Sc3Pt2Sn3 (space group P31m), neutral Sc interstitial, 24-atom cell, from the pure elements by GGA-PBEsol -> ΔE_f 1.05 eV
Mo-Ir-Al compound MoIr₂Al (space group P4/mmm), (110) surface, 4.0 Å slab by MS-PBEl -> N(E) within ~0.2 eV of E_F 0.920 states/eV per atom
cubic BaNbO₃, arsenic dopant on a niobium site (As(Nb)), substitution level 1/7 by PET-OMat-S (machine-learned potential) -> energy of substitution 4.18 eV
LiSr2AgO4 (space group P4/mmm), neutral O vacancy, 32-atom cell by HISS -> computed largest spacing between adjacent energy levels near the Fermi level 1.747 eV, computed E_LUMO − E_HOMO 1.747 eV
W-Ag compound W₆Ag (space group C2/m), (100) surface, 9.4 Å slab by r²SCAN -> average nearest-neighbor distance ⟨d_NN⟩ 2.571 Å, film thickness t from the outermost nuclear positions 8.216 Å, closest atom–atom distance 2.449 Å
Li₄SSe (space group P4/mmm) by GGA-PBEsol -> compression modulus 39 GPa
Ta₈Ga₂AlGeC₄ (space group Imm2) by SOGGA (remark: doubtful: it includes the strain energy of another functional's geometry) -> formation energy from the elements -0.57 eV atom⁻¹
SrY2Te4 (space group Cmcm) by HSE -> formation energy from the elements -1.75 eV atom⁻¹